r2SCAN on r2SCAN+rVV10 geometries run on dried a-SiO2 with strained, exposed Si atoms and 1.4 free OH groups per nm², C atom (bonded to 2 H and 2 C; C-C 1.52 to 1.54 Å) of intact adsorbed BuPO3H2, coverage 0.69 per nm² (remark: one small patch, and a learned potential made the glass; the surface is metastable, as it has a lower form; at best metastable, as a reacted form is lower) finished: Bader effective charge of carbon in the ground state = 0.12 e, Bader charge on core-ionised C, counting the hole's positive charge = -1.04 e, extra electrons in the adsorbate's Bader volumes with the core hole relative to the ground state (overestimate of charge transfer) = 0.06